DFT results

| Compound | Symmetry | System | Method | Remark | Result |
|---|---|---|---|---|---|
| the reaction cyclo[CH(SiH2)CHCHCHCH]* → cyclo[CH(SiH)CHCHCHCH]* + H* on Si-terminated CoSi2(111) | - | - | harmonic transition-state theory on RPBE//rev-vdW-DF2 | - | log10(kf/s⁻¹) at 200 °C 13.0; log10(kf/s⁻¹) at 300 °C 13.1; log10(kf/s⁻¹) at 400 °C 13.1; 300 °C reverse rate constant per site at unit coverages, log10(k/s⁻¹) 6.4 |
| amorphous Al₂O₃ surface bearing 7.2 OH groups per nm² | - | full inhibitor layer of hexafluoroacetylacetone (enol) (bound by Hhfac + OH* → C5HO2F6* + H2O), 1.11 nm² cell, 2.7 molecules per nm² | r2SCAN+rVV10 | one patch of a glass that a learned potential made; the slab has a lower form | HOMO level of the slab relative to vacuum -7.06 eV; slab CBM vs. vacuum -4.25 eV |
| adsorbed CH₃ on Si/Ti-terminated Ti₅Si₃(0001) | - | - | RPBE//rev-vdW-DF2 | the same calculation in rev-vdW-DF2 missed its lab check on binding energies; its magnetic state may differ from rev-vdW-DF2's; the program warned about an electronic state | harmonic Gibbs free energy of adsorption at 10 Pa and 200 °C -1.22 eV; harmonic Gibbs free energy of adsorption at 10 Pa and 300 °C -0.96 eV; harmonic Gibbs free energy of adsorption at 10 Pa and 400 °C -0.71 eV |
| aluminum nitride (AlN) | - | Ag_Al, charge -2, atom: Al with 4 N at 1.80 to 1.91 Å, 3.1 Å from the defect | r2SCAN ΔSCF | such values missed their lab check, which had only other elements | ΔEB(Al 2p) relative to the perfect crystal -1.20 eV; initial-state Al 2p binding-energy shift with respect to the pristine crystal -1.18 eV; final-state term of the Al 2p CLS (referenced to the defect-free bulk) -0.02 eV |
| SiBr₃Cl* dissociation into SiBr₂Cl* and Br* on the Si-terminated C49-TiSi₂(021) surface (a < c < b) | - | - | rev-vdW-DF2 | DFT didn't follow the whole path | stretched Si-Br bond length in the TS geometry (bond breaking) 2.32 Å; absolute value of the transition-state imaginary frequency, frozen slab 87 1/cm; Bader charge on the adsorbate in the transition state (net) -0.23 e; ZPE correction to Ea,fwd -0.02 eV |
| Si vacancy on Ni/Si-terminated δ-Ni2Si(001) | - | ideal cut, lowest-energy termination | r2SCAN + transition-state theory with r2SCAN vibrations | this method missed its lab check on pure metals' adatoms; its lowest form is Si vacancy plus Ni vacancy plus Ni adatom; a lower path may exist; a lower form of the defect may exist; may not be converged with the cell's size; this ideal face wouldn't be stable in equilibrium | log10 of the single-defect diffusivity transverse to [010] in cm² s⁻¹ at 300 °C -12.8 |
| O/HfN(100) adlayer system with atomic O on the mixed Hf/N termination | - | 1.03 nm² cell | rev-vdW-DF2 | not checked against measurements; the surface itself rearranges; at best metastable in rev-vdW-DF2; the program warned about an electronic state; may be far too high, as forms that rebuild the surface were set aside | average formation energy per adsorbed species at 5.8 per square nanometre, relative to O₂ in the gas phase -3.73 eV; average formation energy per adsorbed species at 6.8 per square nanometre, relative to O₂ in the gas phase -3.57 eV |
| clean Si(001)-2×1 | - | reaction Si3H8(g) → SiH(SiH3)2* + H* (dissociative adsorption) at neighbouring atoms of two dimers in one row (bare Si and bare Si), 2.36 nm² cell | HSE06-D3(BJ)//r2SCAN+rVV10 | r2SCAN+rVV10 missed its lab check on barriers; a barrierless path may exist; a state with two lone dangling bonds may have a lower, spin-polarized form | forward reaction barrier from the adsorbed state 0.52 eV; ETS relative to separated reactants -0.49 eV; reverse activation energy 2.22 eV; energetic span δE, max(Ej − Ei) with state j after state i 0.52 eV |
| Y₂AlGe₃ (yttrium aluminum germanide) | Pnma, #62 | r2SCAN structure, axes b < a < c | r2SCAN meta-GGA | - | ballistic conductance per unit area across the (111) plane 0.271 ×10¹⁵ S/m² |
| V_O defect in a stack of a-HfO₂ sandwiched between Ru(0001) electrodes | - | 5.2 Å from the electrode's outer plane at interface 2, in the amorphous HfO2, at a site bonded to 3 Hf, 10.5×10¹³ per cm² | r2SCAN meta-GGA | one site in one model; includes a wider rearrangement of the stack; a lone defect's would differ; not checked against measurements | formation energy with EF at the electrode Fermi level, relative to O₂ molecules 4.51 eV; E_scav(O), this site → interstitial in the electrode interior (negative = exothermic) 5.43 eV; reaction energy for moving this site's oxygen atom to the nearer interface (negative = exothermic) 1.24 eV |
| beta-gallium oxide | C2/m, #12 | Oᵢ, charge -1, spin 1/2, about Ci symmetry, nucleus: Ga with 4 O at 1.81 to 1.86 Å, 6.06 Å from the atom with the most spin, mean of 2 alike | HSE06 hybrid DFT | this charge is never the stable one; the isotropic part lacks core polarization | smallest-magnitude principal value of the ⁶⁹Ga hyperfine tensor 3.89 MHz; gallium-69 hyperfine parameter along the principal axis of second-strongest coupling 4.01 MHz; largest-magnitude principal value of the ⁶⁹Ga hyperfine tensor 5.54 MHz |
| SiMeCl3 adsorbed on hydroxylated anatase TiO2(001), with 4.7 terminal OH per nm² | - | coverage 0.78 per nm², intact | r2SCAN+rVV10 | the real surface's reconstruction is left out | Bader charge on the adsorbate (net, positive for electron loss) 0.17 e; VL shift upon adsorption -0.07 eV |
| gaseous ZrCl2Br | - | name: bromodichlorozirconium | ωB97M-V//ωB97X-D3(BJ) | not checked against measurements; a ground state's spin is unsure; spin-contaminated | EA_ad 1.46 eV; vertical electron detachment energy of the anion 1.54 eV |
| 7-layer MoSe₂ with AbA BcB CaC AbA BcB CaC AbA stacking | - | sites lettered from the bottom, anions in capitals | r2SCAN+rVV10 | not checked against measurements | layer-resolved VBM weight (layer 6, numbered bottom to top) 46 %; layer-resolved VBM weight (layer 7, numbered bottom to top) 17 %; vacuum-aligned CBM at fractional position 0.56 along Γ→K (top-side vacuum reference) -4.348 eV; proportion of the conduction-band-edge state localised in layer 1 from the bottom 24 %; proportion of the conduction-band-edge state localised in layer 2 from the bottom 39 %; proportion of the conduction-band-edge state localised in layer 3 from the bottom 25 % |
| the gas-phase reaction Sn(NMe2)4 → Sn(NMe2)3 + NMe2 | - | - | ωB97M-V//PBE0-D3(BJ) | not checked against measurements | bond dissociation energy at 298 K (as an enthalpy) 238.3 kJ mol⁻¹; free energy change ΔG for the reaction at 298 K, 1 bar 178 kJ mol⁻¹; free energy change ΔG for the reaction at 500 K, 1 bar 135 kJ mol⁻¹; free energy change ΔG for the reaction at 700 K, 1 bar 92 kJ mol⁻¹ |
| clean molybdenum (110) versus OH-terminated amorphous SiO₂ (4.1 OH/nm²) | - | initial uptake of HfCl4 after the inhibitor (dimethylamino)trimethylsilane (100 Pa; a layer with a one-molecule gap in each cell wherever it stays), precursor at 10 Pa | transition-state theory on optB88-vdW//r2SCAN+rVV10 (no better than guessing on published processes) | r2SCAN+rVV10 missed its lab check on sticking probabilities; first steps on ideal surfaces, not a film's selectivity; one patch of a glass that a learned potential made; the slab has a lower form; this approach missed its lab check on selectivity; uptake on Mo(110) may be too high; uptake on SiO2 may be too high | log10 of the relative uptake rate on Mo(110) versus SiO₂ at 150 °C 0.4; log10 of the relative uptake rate on Mo(110) versus SiO₂ at 250 °C 1.0 |
| 5-atom Ta cluster on the bare MgO(100) surface | - | unreacted with the surface | rev-vdW-DF2 | the same calculation in r2SCAN+rVV10 missed its lab check; the program warned about an electronic state; the flat form isn't level | energy of the heaped or upright form less the flat-lying form -2.36 eV |
| hexagonal lanthanum oxide | P-3m1, #164 | V_O, on the O site with 6 La neighbours at a mean 2.73 Å, net spin 0 μB at charge 0 and 1 μB at charge -1 | HSE06 hybrid DFT | one charge is never the lowest (negative U); such energies were too low in their lab check | E_opt (vertical), electron photoionization to the conduction band from charge -1 1.18 eV |
| α-quartz silica | P3₂21, #154 | nearest-neighbor P_Si–Hᵢ pair, charge +1, spin 1/2, about C1 symmetry, nucleus: Si with 4 O at 1.59 to 1.68 Å, 2.83 Å from the atom with the most spin | HSE06 hybrid DFT | this charge is never the stable one; the isotropic part lacks core polarization | eigenvalue of A(²⁹Si) closest to zero 1.61 MHz; median-magnitude eigenvalue of A(²⁹Si) 3.65 MHz; largest-magnitude principal value of the ²⁹Si hyperfine tensor 3.88 MHz |
| tungstenite (tungsten disulfide) | P6₃/mmc, #194 | In_W | DD-RSH-CAM | this method missed its lab check | highest stable charge state 0.00 e; lower limit of the stable charge states -2 e |
| the reaction CH3CNCH3* → CH3NCCH2* + H* on Ru(10-11) | - | - | optB88-vdW//rev-vdW-DF2 | the same calculation in rev-vdW-DF2 missed its lab check | Ea from the adsorbed reactant 0.51 eV |
| amorphous-phase InGaZnO₄ | - | Zn atom (neighbours O at 1.88, 1.98 and 2.06 Å; H at 1.71 Å; nearest metal Ga at 2.81 Å; 1.71 Å from the defect) at an O vacancy holding one H (charge +1; as H on metal; the missing O was bonded to 1 Ga and 2 Zn; nearest metals Zn at 1.9 Å, Zn at 2.1 Å, Ga at 2.1 Å, Zn at 2.8 Å and In at 3.3 Å) | r2SCAN meta-GGA | such values missed their lab check; a learned potential made the glass; includes a lasting rearrangement of the glass; the sign means little, as η is near 1 | ⁶⁷Zn quadrupolar coupling constant C_Q -20.4 MHz; asymmetry ηQ of the quadrupole coupling tensor 0.96 |
| the gas-phase dissociative electron attachment e⁻ + V(vinyl)Cl3 → VCl3 + C2H3⁻ | - | - | CCSD(T)//ωB97X-D3(BJ) | not checked against measurements; some of this molecule's thresholds have a large triples correction | reaction threshold energy from thermochemistry at 0 K 1.66 eV |
| attack of HF₂⁻ in water that breaks the Si-Si bond of Si(OSiH₃)₂(SiH₃)-SiH₃ (a model cluster for native-oxide-covered silicon) | - | 3 further explicit waters, etchant at 1 mol/L, associative path | ωB97M-V/SMD//B3LYP-D4 | this method missed its lab check; B3LYP-D4 and ωB97M-V disagree, so the saddle may be misplaced | Gibbs free energy barrier at 25 °C (largest rise from the reactants or any preceding minimum) 56.6 kJ mol⁻¹; log₁₀(k_TST/s⁻¹) per bond (25 °C, [etchant] = 1 M) 2.9; log_10 of the per-bond second-order Eyring rate constant (M⁻¹ s⁻¹) at 25 °C in the dilute limit 2.9 |